Calculations on Nb substituting for Hf (NbHf) in monoclinic hafnium(IV) oxide (total magnetic moment 0 μB for q = +1 and 1 μB for q = 0) with r2SCAN yield a ΔQ (+1/0) of 1.35 amu^½ Å and a maximum atomic displacement between charge states +1 and 0 of 0.10 Å.